Computed values

compound	symmetry	system	theory	remark	average electron effective mass [m_e]
GaAlInP2Sb	No. 8	-	DFT-HSE06	doubtful: the gap is so narrow that the bands may be inverted	0.11
GaTl2LiF6	No. 164	-	DFT-PBEsol	-	0.57
InSnPSe	No. 156	-	TASK	-	0.13
TaScO4	No. 12	-	DFT-r2SCAN	-	0.94
CdPb5Se3Te3	P3m1	-	DFT-r2SCAN	doubtful: the gap is so narrow that the bands may be inverted	0.19
Cu2YLaSe4	No. 164	-	r2SCAN+D3(BJ)	-	0.71
SnSi11	No. 115	-	GFN1-xTB (tight binding)	doubtful: the gap is so narrow that the bands may be inverted	0.36
AlLiMg2Se4	No. 8	-	mTASK	-	0.38
AlPbCsCl6	No. 149	-	mBJ	doubtful	2.06
InAuHf	No. 216	-	optB86b-vdW	-	0.30
ZnSiN2	No. 160	-	BLYP+D3(BJ)	-	0.25
La2YF3Br6	C2/m	-	r2SCAN+D3(BJ)-ATM	-	1.11
ordered In0.5Al0.5N	No. 156	+1.5% uniaxial strain parallel to [0001]	DFT-PBEsol	-	0.13
GaAl2Ag3Se6	No. 5	-	vdW-DF3-opt1	-	0.06
Ba4PTe2I	No. 139	-	MS-PBEl	-	0.40
KCsS	No. 166	-	TASK	-	0.45
Al4SrS7	No. 15	-	r2SCAN+rVV10	-	0.79
Sc2MgGeO6	No. 146	-	DFT-r2SCAN	-	0.97
ZnHgCd2S4	No. 25	-	DFT-PBEsol	-	0.09
Na2ScGaS4	I-4	-	DFT (LDA)	-	0.84
Hg2Cu4SiGeS8	No. 6	-	BEEF-vdW	-	0.13
Cs2Sn2PSb	P3m1	-	DFT (LDA)	-	0.44
Al2S2Se	C2/m	-	DFT (LDA)	doubtful	0.51
NaCsSeF6	No. 149	-	DFT-r2SCAN	-	1.65